Within DFT-r2SCAN, CaMg₃Pt₂ (C2/m) is found to have a mean Bader charge (Ca) of 1.43 e, a mean Bader charge (Mg) of 1.48 e and a mean Bader charge (Pt) of -2.94 e. Within DFT-r2SCAN, Hf₂NbRh (P4/mmm) is found to have a mean Bader charge (Hf) of 1.10 e, a mean Bader charge (Nb) of -0.45 e and a mean Bader charge (Rh) of -1.75 e. Within r2SCAN+U+rVV10, Tl2MnBr5 (Cm) is found to have a mean Bader charge (Tl) of 0.73 e, a mean Bader charge (Mn) of 1.37 e and a mean Bader charge (Br) of -0.57 e. Within r2SCAN+U, Li₃NiIn₂O₆ (C2/m) is found to have a mean Bader charge (Li) of 0.91 e, a mean Bader charge (Ni) of 1.41 e, a mean Bader charge (In) of 1.88 e and a mean Bader charge (O) of -1.32 e. Within r2SCAN+rVV10, SnHF3 (P21/c) is found to have a mean Bader charge (Sn) of 1.62 e, a mean Bader charge (H) of 0.75 e and a mean Bader charge (F) of -0.79 e. ScPdIn₂ (I4/mmm) was studied in DFT-r2SCAN, where its mean Bader charge (Sc) equals 1.51 e, its mean Bader charge (Pd) equals -1.03 e and its mean Bader charge (In) equals -0.24 e. Within DFT-r2SCAN, Sc6ZnAs2 (P-62m) is found to have a mean Bader charge (Sc) of 1.22 e, a mean Bader charge (Zn) of -2.82 e and a mean Bader charge (As) of -2.24 e. TlLaTeS (R-3m) was studied in r2SCAN+rVV10, where its mean Bader charge (Tl) equals 0.39 e, its mean Bader charge (La) equals 1.87 e, its mean Bader charge (Te) equals -1.00 e and its mean Bader charge (S) equals -1.26 e. Within DFT-r2SCAN, Y₅Cu₂Bi (I4/mcm) is found to have a mean Bader charge (Y) of 1.33 e, a mean Bader charge (Cu) of -2.12 e and a mean Bader charge (Bi) of -2.14 e. SrPt3In3 (Pmmn) was studied in DFT-r2SCAN, where its mean Bader charge (Sr) equals 1.45 e, its mean Bader charge (Pt) equals -1.11 e and its mean Bader charge (In) equals 0.63 e. Within DFT-r2SCAN, Ta4FeAl (P4/mcc) is found to have a mean Bader charge (Ta) of 0.47 e and a mean Bader charge (Fe) of -1.32 e. Within DFT-r2SCAN, Rh₇SnBi₂Te₂ (C2/m) is found to have a mean Bader charge (Rh) of -0.31 e, a mean Bader charge (Sn) of 0.93 e, a mean Bader charge (Bi) of 0.45 e and a mean Bader charge (Te) of 0.15 e. Within DFT-r2SCAN, RbCuNpS3 (Cmcm) is found to have a mean Bader charge (Rb) of 0.84 e, a mean Bader charge (Cu) of 0.46 e, a mean Bader charge (Np) of 2.00 e and a mean Bader charge (S) of -1.10 e. Fe3Co2Ir (Cmmm) was studied in DFT-r2SCAN, where its mean Bader charge (Fe) equals 0.46 e, its mean Bader charge (Co) equals -0.15 e and its mean Bader charge (Ir) equals -1.09 e. RbLiMnI₄ (I-4) was studied in r2SCAN+U+rVV10, where its mean Bader charge (Rb) equals 0.83 e, its mean Bader charge (Li) equals 0.89 e, its mean Bader charge (Mn) equals 1.18 e and its mean Bader charge (I) equals -0.72 e. TiTaB₂ (Amm2) was studied in DFT-r2SCAN, where its mean Bader charge (Ti) equals 1.40 e, its mean Bader charge (Ta) equals 1.00 e and its mean Bader charge (B) equals -1.20 e.